Simulation summary

- rhombohedral GaCo₈Hf₃ (space group R3m, rhombohedral): r2SCAN formation energy per atom -0.26 eV/atom
- tetragonal W₂Si (space group I4/mcm, tetragonal): r2SCAN formation energy per atom -0.13 eV/atom